Calculated properties

PBE run on HfGa₂SrO₆ (space group Imm2, no. 44) (remark: doubtful) finished: direction-averaged hole mass mh (harmonic mean) = 1.470 mₑ
optB88-vdW run on SnSi4C5 (space group P3m1) finished: direction-averaged hole mass mh (harmonic mean) = 0.604 mₑ
PBE run on ordered In₀.₅Ga₀.₂₅Al₀.₂₅N (space group Cm, no. 8), +0.75% [100] uniaxial strain finished: direction-averaged hole mass mh (harmonic mean) = 0.282 mₑ, total energy per atom referenced to zero strain = 0.439 meV atom⁻¹, stress along the uniaxial loading direction (positive for tension) = 1.483 GPa
r2SCAN run on SnSi2Ge3 (space group I-4m2) finished: direction-averaged hole mass mh (harmonic mean) = 0.083 mₑ
LDA (VWN) run on AsSbSe₂Te (space group R3m, no. 160) (remark: doubtful: the gap is so narrow that the bands may be inverted) finished: direction-averaged hole mass mh (harmonic mean) = 0.135 mₑ
LAK run on brookite (TiO₂), under biaxial strain of +1% in the (001) plane finished: direction-averaged hole mass mh (harmonic mean) = 1.540 mₑ [experiment: unstrained TiO2 (anatase, I41/amd): hole mass 0.8 m_e]
r2SCAN run on ordered GeS₀.₅Te₀.₅ (space group Cm, no. 8) finished: direction-averaged hole mass mh (harmonic mean) = 0.325 mₑ
PBE run on GeSiO4 (space group P2) (remark: doubtful) finished: direction-averaged hole mass mh (harmonic mean) = 5.186 mₑ